amorphous SiO2 with 4.1 OH per nm², RuO4 adsorbed on a full inhibitor layer of butyl(dimethylamino)dimethylsilane (bound by SiMe2(nBu)(NMe2) + H* → SiC6H15* + C2H7N; 2.1 per nm²), less one molecule per cell,, 1.45 nm² cell | HSE06-D3(BJ)//r²SCAN+rVV10 (remark: not checked against measurements; one patch of a glass that a learned potential made; the slab has a lower form) | adsorption energy for molecular (undissociated) adsorption, negative if favourable: -0.57 eV
bare (0001) face of ruthenium, HfCl4 adsorbed on a full inhibitor layer of trimethoxy(propyl)silane (bound by Si(nPr)(OMe)3 → SiC6H15O3* + ½ H2; 1.9 per nm²), less one molecule per cell,, 1.57 nm² periodic slab model | r²SCAN+rVV10 (remark: not checked against measurements) | adsorption energy for molecular (undissociated) adsorption, negative if favourable: -3.30 eV